Calculated properties

Q: What does r2SCAN+rVV10 give for caoxite (CaC2O4·3H2O)?
A: The stiffness matrix element C45 is 1.4 GPa, the stiffness matrix element C46 is 2.4 GPa and the stiffness matrix element C56 is -6.0 GPa.